r2SCAN gives the (001) face of Pt2Nb [Immm] (Pt termination above Nb) a surface energy of 2.39 J/m².

r2SCAN gives the (310) face of Aurivillius-phase W2Bi2O9 [Pbcn] (O (out of 3 O) termination above O, W, Bi, O, 2 O, 2 O (out of 3 O) and O) a surface energy of 0.66 J/m².

r2SCAN predicts that the (100) surface of ScPtGa [Pnma] (ending in Sc over Ga) has a surface energy of 1.49 J/m².

r2SCAN+rVV10 gives the (100) face of BiSr3N [Pm-3m] (a half layer of Sr2N termination above SrBi) a surface energy of 0.98 J/m².

r2SCAN+U predicts that the (100) face of Th2S3-type dititanium trioxide (O termination above Ti) has a surface energy of 1.42 J/m².

r2SCAN predicts that the (110) face of Fe2Ba2N3 [Cmce] (a half layer of N termination above Ba) has a surface energy of 0.93 J/m².

r2SCAN gives the (110) surface of Na2LiGaAs2 [Cmce] (ending in Na over As and Li) a surface energy of 0.59 J/m².

r2SCAN gives the (101) face of ZnSrAsF [P4/nmm] (Sr termination above ZnF) a surface energy of 0.71 J/m².

r2SCAN predicts that the (110) face of Rh2TeO6 [P42/mnm] (3 O termination above Rh4Te2O6) has a surface energy of 1.03 J/m².

r2SCAN predicts that the (103) face of Au2SrSi2 [I4/mmm] (Au termination above Si) has a surface energy of 0.74 J/m².

r2SCAN predicts that the (110) face of chalcopyrite GaInP2 (P termination above InGa) has a surface energy of 0.79 J/m².

r2SCAN+rVV10 gives the (0001) face of 2H-niobium(IV) selenide (Se termination above Nb) a surface energy of 0.19 J/m².